{"formula": "α-cristobalite SiO2(101) slab bearing 4.9 single silanols (≡Si-OH) per square nanometer of surface", "case": "band of the Si-O stretch of OH bonded to Hf and Si (mixed with the Si-O stretch of OH bonded to Ga and Si; one mode per cell) at the reacting site after the step Ga-O-H* + HfCl4 → Ga-O-HfCl3* + HCl (earlier: GaMe3 binds at O-H and loses Me as CH4, then H2O replaces the grafted group's Me with OH, releasing CH4 (twice)), 1.6 nm² cell", "xc": "PBEsol", "remark": "another conformer than in r2SCAN+rVV10; the product may have lower forms", "average interatomic distance in the bonds that stretch [Å]": 1.674}